- tetragonal ordered Mg₀.₂₅Zn₀.₇₅Se (P4̄m2): r²SCAN hole eff. mass (directional harmonic avg.) 0.355 m_e, Hill shear modulus 26.04 GPa, Young's modulus (Voigt–Reuss–Hill average) 68.40 GPa, elastic stiffness coefficient c11 104.4 GPa, elastic stiffness coefficient c12 28.23 GPa
- orthorhombic S₅V₂ (Pmmn): r²SCAN+D3(BJ) hole eff. mass (directional harmonic avg.) 1.089 m_e
- rhombohedral Cd₃PbTe₄ (R3m), constrained to the PbZn₃Te₄ lattice: SCAN+rVV10 hole eff. mass (directional harmonic avg.) 0.412 m_e
- triclinic C₆H₁₀N₄O (P1̄): r²SCAN+D3(BJ) (remark: doubtful) hole eff. mass (directional harmonic avg.) 4.654 m_e